r2SCAN + spin-orbit coupling predicts that rhombohedral Bi2 Ge1 S4 in R-3m, #166 has a valence-band spin splitting of 0.00 meV, a spin-splitting coefficient αVB of 0.00 eV Å, a conduction-band spin splitting of 0.00 meV and a coefficient α of the linear-in-k spin splitting in the conduction band of 0.00 eV Å.